CuSe [Fm-3m, No. 225] was studied in PBE+D3(BJ), where its density of states within about 0.2 eV of the Fermi energy equals 0.503 states/eV per atom and its mean Fermi speed equals 8.424 10⁵ m/s.